First-principles data

cristobalite-like germanium(IV) selenide (I-42d), Bi_Se center by r²SCAN+rVV10 with HSE06 band edges (remark: this method missed its lab check on levels) -> ZPL (h⁺ capture at q = -1) 1.65 eV, Franck-Condon shift d_FC for capture of a hole by a center of charge -1 0.51 eV, average vibrational quantum for hole capture by a center of charge -1 15 meV, lower bound on the Huang–Rhys factor S for hole capture in charge state -1 34.4, classical activation energy for non-radiative capture of a hole by the defect with charge -1 0.64 eV, spectral width of the emission at room temperature (h⁺ capture, initial q = -1) 0.39 eV
rhombohedral YOF (R-3m), K on Y's site by HSE06 (remark: a charge may not be stable) -> 0–0 transition energy for electron capture starting from charge state -1 5.03 eV, Franck-Condon shift d_FC for capture of an electron by a center of charge -1 1.46 eV, mean energy of the phonons coupled to electron capture by a center of charge -1 43 meV, lower bound to the Huang-Rhys S factor for electron capture at a centre in charge state -1 34.2, classical NMP barrier (e⁻ capture, initial charge state -1) 2.18 eV, luminescence band maximum for radiative capture of an electron by the defect with charge -1 3.57 eV